Relaxed structures from a DFT study of Al on Y's site next to N on O's site in Y2O3 (Ia-3)

They can include metastable forms and reference structures, such as a clean host or a free molecule. Learned potentials proposed many of the starting structures, and made any amorphous part.

A periodic cell (AlNO95Y63, charge -1), relaxed in DD-r2SCAN (26.7% exact exchange):
160
Lattice="0 -10.5661 -10.5661 10.5661 0 10.5661 -10.5661 -10.5661 0" pbc="T T T"
O -1.598 -11.83 -9.407
O -4.119 -14.238 -9.301
O -6.542 -16.96 -8.933
Y -7.877 -18.549 -7.967
Y -4.934 -15.831 -7.927
Y -2.631 -13.201 -7.923
Y -0.33 -10.569 -7.925
O -6.548 -14.677 -6.881
O -4.018 -11.719 -6.884
O 1.298 -9.413 -6.884
O -6.222 -19.895 -6.792
O -4.156 -17.444 -6.554
O -1.158 -12.161 -6.548
O -8.939 -17.127 -6.445
O -3.678 -14.574 -6.433
O -1.588 -9.3 -6.435
Y -5.286 -13.203 -5.624
Y 0.027 -7.93 -5.629
Y -2.646 -16.194 -5.28
Y -7.919 -15.509 -5.284
Y -2.64 -10.908 -5.278
Y 2.67 -10.296 -5.323
Y -5.27 -18.552 -4.997
Y 0.008 -13.206 -4.94
O -6.871 -17.155 -4.173
O -3.682 -19.867 -4.127
O -1.605 -14.588 -4.126
O 1.552 -11.814 -4.078
O -3.682 -9.295 -4.12
O -1.161 -17.451 -4.018
O -6.435 -14.26 -4.012
O -4.135 -12.164 -4.017
O 1.157 -8.968 -4.014
O -1.154 -6.887 -4.017
O -4.033 -17.042 -3.706
O -9.298 -14.694 -3.684
O 1.267 -14.687 -3.673
O -1.287 -11.72 -3.676
O 4.023 -9.422 -3.74
Y 2.638 -13.2 -2.651
Y 2.643 -7.936 -2.663
Y -2.644 -18.493 -2.639
Y -5.616 -15.847 -2.636
Y -0.342 -15.849 -2.639
Y -7.916 -13.2 -2.616
Y -2.657 -13.216 -2.635
Y -4.945 -10.57 -2.636
Y 0.33 -10.566 -2.636
Y 5.624 -10.572 -2.648
Y -2.643 -7.925 -2.636
Y -0.339 -5.283 -2.641
O -1.283 -19.985 -1.604
O 1.27 -17.003 -1.596
O -4.004 -14.71 -1.61
O -6.548 -11.717 -1.604
O 4.013 -11.71 -1.603
O -1.292 -9.415 -1.575
O 1.269 -6.45 -1.608
O -1.154 -14.25 -1.263
O -9.402 -12.175 -1.266
O 1.155 -12.169 -1.251
O 6.43 -8.972 -1.272
O 4.127 -6.89 -1.28
O -1.151 -3.682 -1.263
O -1.597 -17.125 -1.161
O -3.673 -11.832 -1.162
O 6.882 -11.833 -1.162
O 1.598 -9.298 -1.153
O -4.136 -8.962 -1.249
O -1.599 -6.549 -1.155
O -6.874 -14.567 -1.128
O 3.676 -14.571 -1.146
Y 0.016 -18.505 -0.345
Y 5.28 -13.209 -0.347
Y -0.013 -7.929 -0.336
Y -5.299 -13.119 -0.243
Y 2.644 -16.2 0.011
Y -2.645 -15.511 -0.004
Y 2.632 -10.914 0.002
Y -2.702 -10.227 0.022
Y 7.927 -10.226 0
Y 2.645 -5.62 0.002
Y -2.631 -4.938 0.007
Y -7.85 -10.862 0.071
Y -5.324 -7.922 0.346
Y 5.281 -7.93 0.341
Y -0.012 -13.208 0.354
Y 0.037 -2.633 0.354
O -7.084 -9.03 0.901
O 6.894 -6.574 1.149
O 1.595 -14.58 1.159
O -1.622 -11.823 1.153
O 3.677 -9.305 1.158
O -3.671 -6.565 1.169
O 1.624 -4.01 1.164
O 1.155 -17.452 1.28
O -4.113 -14.295 1.256
O 4.121 -12.171 1.267
O -1.221 -8.965 1.277
O 9.413 -8.97 1.269
O 1.152 -6.892 1.266
N -6.22 -11.867 1.466
O -1.281 -14.673 1.618
O 1.252 -11.719 1.614
O 6.549 -9.416 1.603
O 4.02 -6.454 1.593
O -1.263 -4.121 1.606
O 1.27 -1.15 1.607
O -4.169 -9.499 1.701
Y 0.348 -15.857 2.643
Y -2.706 -13.182 2.608
Y 2.636 -13.208 2.644
Al -5.36 -10.608 2.608
Y -0.37 -10.566 2.643
Y 4.935 -10.566 2.643
Y 2.637 -7.921 2.64
Y 7.933 -7.931 2.643
Y 0.357 -5.26 2.646
Y 5.632 -5.292 2.64
Y -2.69 -7.943 2.665
Y 2.744 -2.546 2.65
O -4.154 -11.584 3.635
O 1.254 -9.413 3.67
O -1.289 -6.45 3.674
O 9.306 -6.444 3.682
O 4.033 -4.175 3.674
O 1.155 -14.245 4.018
O -1.215 -12.17 4.006
O 4.124 -8.961 4.015
O 6.45 -6.887 4.019
O 1.141 -3.693 4.025
O 3.678 -11.828 4.126
O -1.616 -9.302 4.134
O 1.598 -6.555 4.126
O 6.899 -3.99 4.114
O 3.493 -1.507 4.414
Y -0.005 -7.922 4.933
Y 5.245 -2.638 4.943
Y -2.678 -10.908 5.271
Y 2.635 -10.216 5.285
Y 7.931 -5.622 5.277
Y 2.642 -4.922 5.268
Y -0.009 -13.204 5.623
Y 5.279 -7.918 5.631
O 1.601 -11.836 6.432
O 3.678 -6.553 6.435
O 8.967 -4.017 6.442
O 1.158 -8.96 6.535
O 6.441 -1.604 6.543
O 4.134 -3.698 6.569
O -1.278 -11.721 6.87
O 4.017 -9.41 6.882
O 6.556 -6.436 6.883
Y 0.352 -10.573 7.933
Y 2.641 -7.931 7.938
Y 4.939 -5.28 7.924
Y 7.931 -2.641 7.926
O 6.555 -4.125 8.971
O 4.135 -6.855 9.291
O 1.559 -9.305 9.359

A periodic cell (AlNO95Y63, charge +2, net moment 1 μB), relaxed in r2SCAN:
160
Lattice="0 -10.6089 -10.6089 10.6089 0 10.6089 -10.6089 -10.6089 0" pbc="T T T"
O -1.598 -11.884 -9.448
O -4.142 -14.316 -9.334
O -6.556 -17.18 -8.984
Y -2.65 -13.262 -7.955
Y -0.344 -10.608 -7.962
Y -7.951 -18.574 -7.898
Y -4.952 -15.907 -7.946
O -6.583 -14.767 -6.931
O -4.027 -11.769 -6.913
O 1.33 -9.474 -6.92
O -6.195 -19.78 -6.702
O -4.127 -17.498 -6.569
O -1.146 -12.215 -6.582
O -8.96 -17.226 -6.482
O -3.697 -14.635 -6.463
O -1.594 -9.337 -6.468
Y -5.305 -13.256 -5.654
Y 0 -7.974 -5.64
Y -2.642 -16.237 -5.285
Y -7.955 -15.571 -5.319
Y -2.656 -10.948 -5.311
Y 2.694 -10.324 -5.316
Y -5.26 -18.569 -4.96
Y -0.004 -13.246 -4.94
O -6.901 -17.203 -4.181
O -3.676 -19.923 -4.125
O -1.601 -14.625 -4.131
O 1.614 -11.881 -4.132
O -3.704 -9.341 -4.128
O -1.151 -17.507 -4.007
O -6.477 -14.311 -4.041
O -4.157 -12.214 -4.021
O 1.17 -9.012 -4.042
O -1.164 -6.921 -4.04
O -4.029 -17.067 -3.689
O -9.342 -14.761 -3.717
O 1.277 -14.756 -3.697
O -1.273 -11.755 -3.703
O 4.047 -9.448 -3.742
Y -5.667 -15.937 -2.677
Y -7.981 -13.285 -2.697
Y -2.622 -13.237 -2.669
Y -2.641 -7.959 -2.656
Y 2.651 -7.968 -2.668
Y -0.349 -5.312 -2.662
Y -2.652 -18.55 -2.632
Y -0.334 -15.904 -2.636
Y 2.655 -13.267 -2.639
Y -4.961 -10.6 -2.648
Y 0.354 -10.605 -2.649
Y 5.648 -10.604 -2.646
O -1.274 -20.044 -1.604
O 1.283 -17.07 -1.582
O -4.045 -14.731 -1.619
O 4.03 -11.767 -1.61
O -1.282 -9.469 -1.586
O 1.275 -6.467 -1.619
O -6.593 -11.799 -1.546
O -1.174 -14.299 -1.262
O -9.511 -12.236 -1.335
O 1.156 -12.225 -1.268
O 6.463 -8.996 -1.268
O 4.143 -6.911 -1.287
O -1.169 -3.704 -1.286
O -6.913 -14.63 -1.167
O -3.687 -11.878 -1.166
O 6.915 -11.882 -1.166
O 1.612 -9.334 -1.166
O -4.13 -9.014 -1.227
O -1.608 -6.585 -1.165
O -1.609 -17.166 -1.128
O 3.701 -14.655 -1.146
Y -5.24 -13.307 -0.467
Y -0.013 -18.559 -0.334
Y 5.306 -13.26 -0.342
Y 0.002 -7.958 -0.348
Y -8.117 -10.995 -0.139
Y 2.666 -16.277 0.013
Y -2.654 -15.563 0.005
Y 2.651 -10.954 0.003
Y -2.648 -10.261 0.021
Y 7.951 -10.264 0.002
Y 2.652 -5.651 -0.003
Y -2.648 -4.955 -0.016
Y 5.3 -7.953 0.346
Y -0.026 -2.68 0.337
Y -0.004 -13.255 0.35
Y -5.229 -7.927 0.357
O -6.848 -9.585 1.116
O -3.678 -6.589 1.149
O 1.587 -14.666 1.156
O -1.622 -11.872 1.161
O 3.696 -9.334 1.16
O 6.903 -6.544 1.168
O 1.637 -4.007 1.171
O 1.213 -17.587 1.303
O -4.261 -14.21 1.274
O 4.139 -12.222 1.274
O -1.186 -8.995 1.282
O 9.45 -8.996 1.28
O 1.154 -6.91 1.271
N -6.402 -10.856 1.533
O -1.325 -14.737 1.631
O 1.262 -11.772 1.617
O 6.58 -9.438 1.612
O 4.025 -6.463 1.604
O -1.267 -4.153 1.6
O 1.287 -1.177 1.57
O -4.093 -9.425 1.795
Y 0.334 -15.923 2.646
Y 2.648 -13.261 2.645
Y -2.69 -13.222 2.632
Y 4.959 -10.609 2.649
Y 0.352 -5.315 2.645
Y -0.348 -10.598 2.663
Y 2.656 -7.959 2.653
Y -2.608 -7.91 2.688
Y 7.95 -7.948 2.654
Y 5.622 -5.294 2.657
Y 2.547 -2.645 2.777
Al -5.199 -10.317 2.923
O -4.158 -11.57 3.649
O 1.271 -9.444 3.701
O 9.343 -6.466 3.701
O -1.258 -6.435 3.721
O 3.996 -4.136 3.675
O 1.142 -14.329 4.017
O -1.225 -12.206 4.022
O 4.147 -9.003 4.036
O 6.455 -6.891 4.033
O 1.146 -3.682 4.037
O 3.691 -11.89 4.141
O 1.615 -6.568 4.145
O 6.895 -3.974 4.128
O -1.6 -9.312 4.163
O 3.62 -1.37 4.201
Y 0.014 -7.939 4.977
Y 5.259 -2.626 4.962
Y -2.659 -10.92 5.321
Y 2.655 -10.266 5.298
Y 7.949 -5.634 5.296
Y 2.659 -4.971 5.324
Y -0.023 -13.269 5.624
Y 5.307 -7.957 5.651
O 1.59 -11.888 6.441
O 3.697 -6.584 6.477
O 8.996 -4.029 6.455
O 1.163 -8.994 6.584
O 4.155 -3.706 6.581
O 6.46 -1.587 6.554
O -1.291 -11.762 6.892
O 4.025 -9.46 6.932
O 6.584 -6.468 6.916
Y 0.298 -10.598 7.903
Y 7.943 -2.654 7.943
Y 2.655 -7.949 7.953
Y 4.968 -5.308 7.965
O 6.577 -4.143 8.996
O 4.162 -6.943 9.364
O 1.594 -9.328 9.451

A periodic cell (AlNO95Y63, net moment 1 μB), relaxed in r2SCAN:
160
Lattice="0 -10.6089 -10.6089 10.6089 0 10.6089 -10.6089 -10.6089 0" pbc="T T T"
O -1.59 -11.881 -9.448
O -4.14 -14.307 -9.338
O -6.577 -17.048 -8.977
Y -7.94 -18.625 -8.018
Y -4.963 -15.907 -7.958
Y -2.647 -13.259 -7.958
Y -0.331 -10.61 -7.956
O -6.578 -14.744 -6.907
O -4.03 -11.767 -6.914
O 1.301 -9.458 -6.903
N -6.139 -19.968 -6.823
O -4.182 -17.519 -6.573
O -1.156 -12.216 -6.581
O -8.978 -17.201 -6.474
O -3.693 -14.635 -6.462
O -1.592 -9.339 -6.464
Y -5.308 -13.258 -5.648
Y 0.022 -7.957 -5.649
Y -2.659 -16.258 -5.303
Y -7.953 -15.575 -5.305
Y -2.651 -10.951 -5.305
Y 2.655 -10.318 -5.308
Y -5.279 -18.607 -4.965
Y 0.001 -13.257 -4.96
O -6.904 -17.205 -4.159
O -1.61 -14.642 -4.151
O -3.68 -19.946 -4.123
O 1.585 -11.87 -4.126
O -3.697 -9.336 -4.141
O -1.164 -17.521 -4.034
O -6.463 -14.305 -4.019
O -4.15 -12.214 -4.029
O 1.159 -9.005 -4.022
O -1.153 -6.915 -4.029
O -4.033 -17.078 -3.693
O 1.273 -14.751 -3.703
O -9.331 -14.749 -3.69
O -1.282 -11.768 -3.695
O 4.032 -9.454 -3.736
Y -0.342 -15.916 -2.655
Y -2.657 -13.265 -2.657
Y 2.652 -13.262 -2.653
Y -4.963 -10.608 -2.651
Y 5.649 -10.614 -2.653
Y 2.65 -7.957 -2.658
Y -2.651 -18.566 -2.642
Y -5.648 -15.907 -2.644
Y -7.956 -13.251 -2.634
Y 0.335 -10.605 -2.642
Y -2.651 -7.957 -2.649
Y -0.34 -5.303 -2.649
O -1.289 -20.063 -1.606
O 1.276 -17.074 -1.608
O -4.043 -14.731 -1.591
O -6.569 -11.762 -1.559
O 4.027 -11.763 -1.612
O -1.288 -9.456 -1.591
O 1.275 -6.466 -1.603
O -1.163 -14.309 -1.278
O -9.447 -12.212 -1.276
O 1.158 -12.221 -1.27
O -4.146 -9.006 -1.264
O 6.453 -9.005 -1.272
O 4.144 -6.906 -1.274
O -1.156 -3.694 -1.269
O -1.606 -17.187 -1.158
O 3.693 -14.633 -1.158
O -3.692 -11.888 -1.165
O 6.911 -11.884 -1.166
O -1.607 -6.58 -1.158
O -6.898 -14.608 -1.117
O 1.602 -9.332 -1.15
Y 0.006 -18.574 -0.349
Y 5.304 -13.265 -0.346
Y -5.285 -13.212 -0.297
Y -0.014 -7.958 -0.332
Y 2.656 -16.266 0.005
Y -2.656 -15.574 -0.004
Y 2.647 -10.957 0.003
Y -7.926 -10.885 0.023
Y -2.686 -10.277 0.007
Y 7.957 -10.268 0.003
Y 2.656 -5.642 0.009
Y -2.648 -4.967 0.007
Y -0.003 -13.267 0.344
Y -5.345 -7.966 0.332
Y 5.301 -7.96 0.348
Y 0.027 -2.645 0.346
O -7.095 -9.112 0.903
O -1.618 -11.888 1.149
O 1.606 -14.642 1.159
O 3.69 -9.337 1.162
O -3.693 -6.611 1.172
O 6.916 -6.586 1.158
O 1.642 -4.008 1.175
O 1.153 -17.527 1.276
O -4.164 -14.318 1.276
O 4.142 -12.219 1.274
O -1.226 -9.003 1.284
O 9.456 -9.007 1.277
O 1.15 -6.906 1.278
O -6.218 -11.886 1.472
O -1.285 -14.756 1.608
O 1.262 -11.768 1.613
O 6.579 -9.452 1.612
O 4.029 -6.472 1.612
O -1.265 -4.14 1.609
O 1.316 -1.145 1.607
O -4.183 -9.6 1.659
Y -2.675 -13.265 2.631
Al -5.331 -10.689 2.62
Y -0.367 -10.613 2.649
Y 0.353 -15.925 2.653
Y 2.648 -13.262 2.654
Y 4.955 -10.609 2.654
Y -2.712 -7.987 2.681
Y 2.645 -7.955 2.653
Y 7.966 -7.961 2.653
Y 0.35 -5.287 2.654
Y 5.652 -5.317 2.658
Y 2.701 -2.582 2.691
O -4.143 -11.717 3.574
O 1.257 -9.45 3.685
O -1.304 -6.48 3.679
O 9.342 -6.468 3.698
O 4.038 -4.153 3.676
O 1.154 -14.304 4.032
O -1.21 -12.218 4.023
O 4.137 -8.996 4.031
O 6.471 -6.918 4.034
O 1.18 -3.665 4.021
O 3.693 -11.879 4.144
O -1.63 -9.344 4.148
O 1.594 -6.57 4.146
O 6.923 -4.018 4.141
O 3.612 -1.382 4.299
Y -0.013 -7.957 4.951
Y 5.281 -2.648 4.956
Y -2.696 -10.95 5.284
Y 2.643 -10.26 5.302
Y 7.964 -5.649 5.303
Y 2.655 -4.952 5.296
Y -0.008 -13.258 5.645
Y 5.303 -7.956 5.651
O 1.606 -11.884 6.462
O 3.694 -6.581 6.454
O 9.005 -4.031 6.467
O 1.156 -8.995 6.563
O 4.145 -3.703 6.579
O 6.462 -1.605 6.557
O -1.295 -11.76 6.887
O 4.027 -9.458 6.915
O 6.583 -6.465 6.911
Y 0.336 -10.611 7.949
Y 2.649 -7.96 7.959
Y 4.964 -5.302 7.952
Y 7.961 -2.652 7.954
O 6.584 -4.146 9.002
O 4.153 -6.89 9.32
O 1.568 -9.35 9.403

A periodic cell (AlNO95Y63, charge -1), relaxed in r2SCAN:
160
Lattice="0 -10.6089 -10.6089 10.6089 0 10.6089 -10.6089 -10.6089 0" pbc="T T T"
O -1.604 -11.88 -9.447
O -4.138 -14.296 -9.337
O -6.57 -17.027 -8.97
Y -7.907 -18.623 -7.997
Y -4.954 -15.895 -7.96
Y -2.641 -13.254 -7.955
Y -0.33 -10.612 -7.957
O -6.577 -14.739 -6.909
O -4.032 -11.765 -6.912
O 1.306 -9.453 -6.912
O -6.246 -19.975 -6.818
O -4.175 -17.514 -6.583
O -1.16 -12.21 -6.576
O -8.976 -17.198 -6.47
O -3.692 -14.631 -6.457
O -1.594 -9.336 -6.459
Y 0.027 -7.962 -5.651
Y -5.308 -13.257 -5.646
Y -2.657 -16.259 -5.301
Y -7.951 -15.573 -5.305
Y -2.651 -10.951 -5.299
Y 2.682 -10.337 -5.345
Y -5.292 -18.627 -5.019
Y 0.007 -13.26 -4.961
O -6.899 -17.226 -4.191
O -3.698 -19.946 -4.147
O -1.612 -14.645 -4.144
O 1.559 -11.864 -4.098
O -3.697 -9.33 -4.139
O -1.164 -17.522 -4.032
O -6.46 -14.318 -4.026
O -4.154 -12.214 -4.031
O 1.158 -9.004 -4.027
O -1.156 -6.915 -4.031
O 4.037 -9.463 -3.754
O -4.048 -17.11 -3.722
O -9.334 -14.755 -3.699
O 1.274 -14.748 -3.687
O -1.295 -11.766 -3.69
Y -2.655 -18.567 -2.65
Y 2.648 -13.254 -2.661
Y 5.646 -10.614 -2.659
Y 2.653 -7.968 -2.674
Y -0.339 -5.304 -2.651
Y -5.638 -15.911 -2.646
Y -0.343 -15.913 -2.65
Y -7.948 -13.253 -2.626
Y -2.668 -13.27 -2.646
Y -4.966 -10.613 -2.647
Y 0.331 -10.609 -2.647
Y -2.653 -7.957 -2.647
O -1.29 -20.068 -1.611
O 1.276 -17.07 -1.602
O -4.018 -14.773 -1.618
O -6.577 -11.762 -1.61
O 4.028 -11.755 -1.61
O -1.299 -9.455 -1.582
O 1.276 -6.474 -1.614
O -1.157 -14.307 -1.27
O -9.443 -12.224 -1.273
O 1.157 -12.219 -1.258
O -4.155 -8.998 -1.256
O 6.454 -9.008 -1.279
O 4.146 -6.917 -1.287
O -1.153 -3.697 -1.27
O -1.604 -17.197 -1.164
O -3.689 -11.882 -1.164
O 6.91 -11.883 -1.165
O 1.604 -9.334 -1.156
O -1.606 -6.578 -1.158
O -6.902 -14.623 -1.13
O 3.691 -14.628 -1.149
Y 0.016 -18.579 -0.345
Y 5.302 -13.262 -0.347
Y -0.012 -7.962 -0.337
Y -5.323 -13.171 -0.242
Y 2.654 -16.265 0.011
Y -2.656 -15.575 -0.004
Y 2.642 -10.958 0.002
Y -2.713 -10.269 0.021
Y 7.959 -10.268 0
Y 2.656 -5.642 0.002
Y -2.642 -4.959 0.007
Y -7.882 -10.906 0.072
Y -5.344 -7.952 0.345
Y 5.302 -7.962 0.342
Y -0.012 -13.262 0.354
Y 0.038 -2.644 0.355
O -7.11 -9.068 0.907
O 1.602 -14.637 1.161
O -1.628 -11.873 1.155
O 3.692 -9.34 1.16
O -3.685 -6.592 1.171
O 6.922 -6.603 1.152
O 1.63 -4.025 1.167
O 1.16 -17.524 1.287
O -4.132 -14.352 1.263
O 4.139 -12.22 1.274
O -1.223 -9.001 1.284
O 9.453 -9.007 1.276
O 1.154 -6.92 1.273
N -6.247 -11.915 1.47
O -1.288 -14.734 1.625
O 1.259 -11.764 1.62
O 6.578 -9.457 1.61
O 4.034 -6.478 1.6
O -1.27 -4.139 1.613
O 1.278 -1.153 1.613
O -4.184 -9.537 1.706
Y -2.716 -13.237 2.619
Al -5.38 -10.651 2.619
Y 0.349 -15.922 2.654
Y 2.647 -13.261 2.655
Y -0.371 -10.609 2.654
Y 4.955 -10.609 2.653
Y -2.7 -7.974 2.675
Y 2.647 -7.953 2.65
Y 7.965 -7.964 2.653
Y 0.357 -5.281 2.657
Y 5.654 -5.314 2.651
Y 2.757 -2.555 2.659
O -4.169 -11.633 3.65
O 1.261 -9.453 3.685
O -1.297 -6.474 3.688
O 9.342 -6.468 3.696
O 4.048 -4.194 3.689
O 1.157 -14.302 4.032
O -1.218 -12.219 4.021
O 4.143 -8.997 4.029
O 6.474 -6.916 4.033
O 1.144 -3.708 4.04
O 3.692 -11.878 4.145
O 1.605 -6.583 4.145
O 6.928 -4.006 4.133
O -1.623 -9.338 4.152
O 3.51 -1.512 4.43
Y -0.005 -7.954 4.953
Y 5.268 -2.65 4.965
Y -2.689 -10.952 5.293
Y 2.645 -10.258 5.306
Y 7.963 -5.644 5.298
Y 2.652 -4.943 5.289
Y -0.009 -13.257 5.645
Y 5.3 -7.95 5.653
O 1.607 -11.885 6.457
O 3.693 -6.581 6.459
O 9.003 -4.031 6.467
O 1.161 -8.996 6.563
O 4.152 -3.712 6.597
O 6.465 -1.611 6.572
O -1.286 -11.767 6.898
O 4.031 -9.45 6.91
O 6.584 -6.46 6.911
Y 0.353 -10.615 7.965
Y 2.651 -7.963 7.969
Y 4.96 -5.301 7.956
Y 7.964 -2.651 7.958
O 6.584 -4.144 9.007
O 4.152 -6.884 9.326
O 1.566 -9.339 9.399
